Computed values

Within transition-state theory on rev-vdW-DF2//r2SCAN+rVV10, MoO2Cl2 adsorbed on a full inhibitor layer of (dimethylamino)trimethylsilane (bound by SiMe3(NMe2) → SiC3H9* + C2H6N*; 0.7 per nm²) on dried amorphous SiO2, with strained, exposed Si and 1.4 free OH per nm² (1.45 nm² cell) (remark: not checked against measurements; one patch of a glass that a learned potential made; the slab has a lower form; with estimated vibrations) is found to have a Arrhenius activation energy of molecular desorption (400 °C) of 0.60 eV, a log10 of the rate constant of molecular desorption in s⁻¹ (250 °C) of 10.6, a log10 of the rate constant of molecular desorption in s⁻¹ (400 °C) of 11.9 and a log10 of the rate constant of molecular desorption in s⁻¹ (550 °C) of 12.7.